According to r²SCAN, tetragonal TiTaC₂ in P4/mmm, no. 123 has a bulk modulus of 305 GPa.
According to r2SCAN+rVV10, the Cmcm Nb₂B₃(010)/C2/m In₂Si₂O₇(010) interface has a shortest distance across of 2.06 Å and an interface dipole of 0.623 eV.
According to a dielectric-dependent hybrid with spin–orbit coupling, CaHfO3/KTaO3 on KTaO3(001) has a hole barrier from the first layer into the second of -0.260 eV, a computed first layer's gap of 6.70 eV and a computed second layer's gap of 3.77 eV.
According to r2SCAN+rVV10, the P4₂/nmc HfO₂(001)/F-43m GaP(100) interface has a shortest distance across of 1.79 Å and an interface dipole of -1.15 eV.
At the r2SCAN+rVV10 with HSE06 band edges level, Fd-3m La₂Hf₂O₇(110)/I-42d CuGaS₂(110) shows a valence offset (film less substrate) of -1.92 eV and a conduction offset (film less substrate) of 1.80 eV.
At the r2SCAN+rVV10 level, Pmmn Ag3Sn(001) on P6/mmm BaAg5(10-10) shows a work of separation of 1.75 J/m², a shortest distance across of 2.80 Å and a contact potential of 0.337 eV.
At the r2SCAN+rVV10 with HSE06 band edges level, R-3m RbTbS₂(0001)/R-3c Al₂O₃(0001) (remark: 4f levels left out) shows a valence offset (film less substrate) of 2.61 eV and a conduction offset (film less substrate) of -2.46 eV.
According to r2SCAN+rVV10 with HSE06 band edges, P-1 HfZrO₄(001) [baddeleyite (001)]/P2₁/c TaON(100) has a valence offset (film less substrate) of -1.30 eV and a conduction offset (film less substrate) of 0.993 eV.
At the r2SCAN+rVV10 with HSE06 band edges level, F-43m BeSe(100)/Cmc2₁ HfGeTe₄(010) shows a valence offset (film less substrate) of -0.490 eV and a conduction offset (film less substrate) of 2.19 eV.
At the r2SCAN+rVV10 with HSE06 band edges level, I-42d CuAlTe2(110) on Pnma LaLuO3(100), fit 2 shows a valence offset (film less substrate) of 2.77 eV and a conduction offset (film less substrate) of -1.67 eV.
According to r2SCAN+rVV10 with HSE06 band edges, P4/nmm LaOF(001)/Im-3 IrP₃(100) has a valence offset (film less substrate) of -2.40 eV and a conduction offset (film less substrate) of 3.30 eV.
According to r2SCAN+rVV10 with HSE06 band edges, Fdd2 TiP₂S₆(110)/I4₁/a CaMoO₄(112) has a valence offset (film less substrate) of 1.69 eV and a conduction offset (film less substrate) of -0.805 eV.
At the r2SCAN+rVV10 with HSE06 band edges level, Fm-3m CsH(100) on Pm-3m SrTiO3(100) shows a valence offset (film less substrate) of 2.31 eV and a conduction offset (film less substrate) of 2.20 eV.
According to r2SCAN+rVV10, the Pa-3 MgSe₂(110)/P-3m1 CaMg₂N₂(0001) interface has a work of separation of 1.01 J/m², a shortest distance across of 1.93 Å and an interface dipole of 1.43 eV.
At the r2SCAN+rVV10 level, the P6₃/mmc AuSn(10-10)/Fd-3m SrPd₂(100) interface shows a work of separation of 2.35 J/m², a shortest distance across of 2.65 Å and a contact potential of 1.16 eV.
According to r2SCAN+rVV10 with HSE06 band edges, F-43m BeSe(110)/Ia-3 Tm₂O₃(110) (remark: 4f levels left out) has a valence offset (film less substrate) of 2.58 eV and a conduction offset (film less substrate) of 0.271 eV.